First-principles data

When GaBAsSb (I212121) is calculated with MS-PBEl, the directional harmonic mean hole mass ⟨1/mh*⟩⁻¹ is 0.157 m₀. When hexagonal NiSn (P63/mmc) is calculated with r²SCAN, the ρ0λ within the basal plane is 7.030 10⁻¹⁶ Ω m² and the (ρλ)_c is 14.16 10⁻¹⁶ Ω m².